Computed values

HfZrCN (P4/mmm) was studied in optB88-vdW, where its electronic DOS in a window of about ±0.2 eV centered on the Fermi energy equals 0.239 states/eV per atom and its avg. Fermi velocity vF equals 8.462 10⁵ m/s. Within DFT-PBEsol, Ti2Ru3P2 (R3m) is found to have a formation energy per atom of -0.8 eV/atom. Within MACE-MPA-0 (machine-learned potential), Nb4Au3 (P6/mmm) is found to have a formation energy per atom of 0.0 eV/atom. HfZrO4 (I-4m2) ((001) biaxial strain, ε = +1.5%) was studied in DFT-HSE06, where its theoretical lowest direct bandgap equals 5.802 eV. Within SevenNet-l3i5 (machine-learned potential), Gd2Ni2Sn (Immm) is found to have a formation energy per atom of -0.6 eV/atom. Within DFT-HSE06, R-Nb2O5 (C2/m) (+1.8% [010]/[001] shear strain) is found to have a theoretical electronic band gap of 3.7 eV. Measurements on unstrained Nb2O5 (amorphous) find a band gap of 3.4 eV. Within MACE-MPA-0 (machine-learned potential), Sr2CoCu (R3m) is found to have a bulk modulus B of 23 GPa. Within RS-DDH, BaSrB2O5 (P1) is found to have a theoretical lowest direct bandgap of 7.623 eV. Within SevenNet-l3i5 (machine-learned potential), Ta2Nb2Pt (Cm) (+3.6% strain applied along the [010] axis) is found to have a lowest zone-center optical phonon frequency (negative if imaginary) of 85.16 1/cm. InAlBSb3 (Cm) was studied in DFT-HSE06, where its theoretical electronic band gap equals 0.4 eV. Within DFT-r2SCAN, Ti4TaWAl6 (C2/m) (remark: without LO-TO splitting) is found to have a top zone-centre optical mode of 345 1/cm. Within DFT-r2SCAN, KRb2P (Fm-3m) is found to have a lowest zone-center optical phonon frequency (negative if imaginary) of 58.40 1/cm. Within DFT-HSE06, GaAl2B2As5 (R3m) is found to have an atomic volume of 19 Å^3/atom. ZrZnGa (C2/m) was studied in SevenNet-0 (machine-learned potential), where its lowest zone-center optical phonon frequency (negative if imaginary) equals 67.26 1/cm. TiSi2C3 (I-4m2) was studied in DFT-r2SCAN (remark: doubtful), where its electron effective mass equals 0.31 mₑ. SrAl2C2 (P-3m1) (+2.4% biaxial strain in the (0001) plane, other dimensions held) was studied in DFT-PBEsol, where its strain energy per atom equals 14.60 meV per atom and its direction-averaged in-plane stress σip (positive for tension) equals 6.794 GPa. ScIn2SbTe6 (Pm) was studied in DFT (LDA), where its formation energy per atom equals -0.5 eV/atom. Within SOGGA, GeSn3 (Cmme) is found to have an atomic volume of 33 Å^3/atom. Within DD-PBE0, CsKLi2ZrSe4 (P2) (-3% strain along the [100] axis, no transverse cell relaxation) is found to have a theoretical electronic band gap of 4.1 eV. ZrAuAl5 (P4/mmm) was studied in DFT-PBEsol, where its bulk modulus B equals 106 GPa. rock-salt GaTe (+2.25% (001) biaxial strain, out-of-plane dimension fixed) was studied in PET-MAD-S 1.6 (machine-learned potential), where its lowest zone-center optical phonon frequency (negative if imaginary) equals 19.29 1/cm. Within DFT (LDA), CoMnO3 (R-3) is found to have an electronic DOS in a window of about ±0.2 eV centered on the Fermi energy of 0.644 states/eV per atom and a largest local magnetic moment (spin contribution) of 2.476 μB. Ga4AlPSb4 (R3m) was studied in DFT-PBEsol (remark: without LO-TO splitting), where its top zone-centre optical mode equals 340 1/cm. Within EV93, SrO (P63mc) is found to have an average electronic part of the relative permittivity of 3.156, a long-wavelength refractive index n∞ averaged over polarisation directions of 1.777 and a linear birefringence (e-ray index minus o-ray index) of 0.011. Measurements on SrO (NaCl type, Fm-3m) find an electronic permittivity of 3.31. Measurements on SrO (rock-salt, Fm-3m) find a refractive index of 1.87 (at 589 nm).